Computed values

With HSE06, we obtain for In4GaAlAs6 (P3m1) a calculated lowest direct bandgap of 0.608 eV.
Calculations on rhombohedral LuInB2O6 (R-3) with PBEsol yield a refractive index difference n_e − n_o of -0.111.
With LDA, we obtain for cubic TiMnRhGe (F-43m) (+0.8% (001) biaxial strain) a minimum optical phonon frequency ω_min at the Γ point (imaginary modes negative) of 214.9 cm-1.
Calculations on monoclinic In2SSeTe (P21/m) with LDA (remark: doubtful: it includes the strain energy of another functional's geometry) yield a ΔE_f of -0.42 eV atom⁻¹.
Calculations on hexagonal CdPbSSe (P-6m2) with B1WC yield a calculated lowest direct bandgap of 1.238 eV.
With Stillinger-Weber (force field), we obtain for trigonal ordered HgS0.5Se0.5 (P3m1) a shear modulus (VRH average) of 21.30 GPa, a Young's modulus (Voigt–Reuss–Hill average) of 57.09 GPa, a total energy with respect to the I-42d structure of 3.59 meV/atom, a Poisson's ratio (Hill) of 0.340, a polycrystalline P-wave velocity of 3.313 km s⁻¹ and a transverse sound velocity v_t of the polycrystalline aggregate of 1.631 km s⁻¹.
With r2SCAN+D3(BJ)-ATM, we obtain for tetragonal Ru4Zn2SnGe (P4/mmm) (constrained to the Ru4Zn2GaGe lattice) a density of states N(E) averaged over approximately E_F ± 0.2 eV of 0.888 states/eV per atom.
Calculations on orthorhombic HfSi2GeO8 (Cmm2) with LDA yield a ΔE_f of -2.96 eV atom⁻¹.
Calculations on V5Zn (Cmmm) with PET-MAD-S 1.6 (machine-learned potential) yield a mean atomic volume of 13.3 Å³ per atom.
Calculations on monoclinic Y5P (C2/m) with HSE06 yield a mean atomic volume of 31.3 Å³ per atom.
With SevenNet-l3i5 (machine-learned potential), we obtain for tetragonal MgTaAu2 (P4/mmm) a mean atomic volume of 17.8 Å³ per atom.
Calculations on orthorhombic Rh3Al5 (Fmm2) with PET-OMAD-S (machine-learned potential) (remark: without LO-TO splitting) yield a highest-frequency Γ mode without LO–TO splitting of 431 cm-1.